{"formula": "ScSbSe2Te", "sg": "R3m", "case": "+2.25% uniaxial strain along [1-100], other dimensions held", "xc": "PBE+D3(BJ)", "average nearest-neighbour interatomic distance [Å]": 2.795, "shortest Te nearest-neighbour distance [Å]": 2.843, "longest Te–neighbour distance in the first coordination sphere [Å]": 2.855}
{"formula": "trigonal C₃Ge₄Sn", "sg": "P3m1", "case": "ε_biax = +1.5% in the (0001) plane, all other strains zero", "xc": "PBE", "average nearest-neighbour interatomic distance [Å]": 2.012, "shortest Sn nearest-neighbour distance [Å]": 2.207, "longest Sn–neighbour distance in the first coordination sphere [Å]": 2.207}
{"formula": "orthorhombic ordered W₀.₂₅Mo₀.₇₅S₂", "sg": "Imm2", "case": "ε_biax = +1% in the (010) plane, all other strains zero", "xc": "PBE+D3(BJ)", "average nearest-neighbour interatomic distance [Å]": 2.407, "shortest S nearest-neighbour distance [Å]": 2.405, "longest S–neighbour distance in the first coordination sphere [Å]": 2.414}
{"formula": "monoclinic Al₄CoNi₂Ti", "sg": "Pm", "case": "at the lattice parameters of TiCoNi₂Si₄", "xc": "PBEsol", "average nearest-neighbour interatomic distance [Å]": 2.316, "mean first-shell distance at the Al site [Å]": 2.565}
{"formula": "SrCaFe2O6", "sg": "P4/mmm", "case": "+3% biaxial strain in the (100) plane, other dimensions held", "xc": "PBE", "average nearest-neighbour interatomic distance [Å]": 2.094, "shortest Ca nearest-neighbour distance [Å]": 2.693, "longest Ca–neighbour distance in the first coordination sphere [Å]": 2.747}
{"formula": "monoclinic As₃Ga₅N₂", "sg": "C2", "case": "ε_biax = -3% in the (100) plane, all other strains zero", "xc": "PBEsol", "average nearest-neighbour interatomic distance [Å]": 2.077, "shortest N nearest-neighbour distance [Å]": 1.939, "longest N–neighbour distance in the first coordination sphere [Å]": 1.994}
{"formula": "ReSeTe", "case": "nanosheet", "xc": "PBEsol", "average nearest-neighbour interatomic distance [Å]": 2.563, "geometric thickness (center to center of the outermost atoms) [Å]": 3.194, "cell parameter a [Å]": 3.526, "avg. NN distance at the Re site (6 neighbors) [Å]": 2.589}
{"formula": "PtSe₄V", "case": "nanosheet, at the lattice parameters of ZrPtSe₄", "xc": "PBEsol", "average nearest-neighbour interatomic distance [Å]": 2.499, "geometric thickness (center to center of the outermost atoms) [Å]": 2.874, "avg. NN distance at the V site (6 neighbors) [Å]": 2.522}
{"formula": "orthorhombic NiPtW₂", "sg": "Pmmm", "case": "ε_biax = +1.5% in the (001) plane, all other strains zero", "xc": "PBE", "average nearest-neighbour interatomic distance [Å]": 2.634, "shortest Ni nearest-neighbour distance [Å]": 2.705, "longest Ni–neighbour distance in the first coordination sphere [Å]": 2.763}
{"formula": "trigonal AlGa₂N₃", "sg": "P3m1", "case": "ε_biax = -1.5% in the (0001) plane, all other strains zero", "xc": "PBEsol", "average nearest-neighbour interatomic distance [Å]": 1.902, "shortest Al nearest-neighbour distance [Å]": 1.884, "longest Al–neighbour distance in the first coordination sphere [Å]": 1.892}
{"formula": "t-Te", "case": "[11̄00] axis strained uniaxially by +1%", "xc": "PBE+D3(BJ)", "remark": "doubtful", "average nearest-neighbour interatomic distance [Å]": 2.911, "shortest Te nearest-neighbour distance [Å]": 2.910, "longest Te–neighbour distance in the first coordination sphere [Å]": 2.913}
{"formula": "tetragonal ordered InP₀.₅As₀.₅", "sg": "P4̄m2", "case": "ε_biax = +1% in the (001) plane, all other strains zero", "xc": "PBEsol", "average nearest-neighbour interatomic distance [Å]": 2.589, "shortest In nearest-neighbour distance [Å]": 2.575, "longest In–neighbour distance in the first coordination sphere [Å]": 2.632}